r2SCAN run on RbNbO3 in R3m finished: formation energy per atom = -2.70 eV/atom
PBEsol run on Cr2TaWN4 in P3, #143 finished: ρ = 9.900 g/cc, mean NN distance = 1.888 angstrom, unit cell dimension a = 5.346 angstrom, unit-cell parameter c = 10.67 angstrom
LDA (VWN) run on Ta3Ni in Pm-3n, #223 finished: computed band gap Eg = 0.00 eV
PBEsol run on Ge6SnSSe6 in R3m, #160 finished: formation energy per atom = -0.27 eV/atom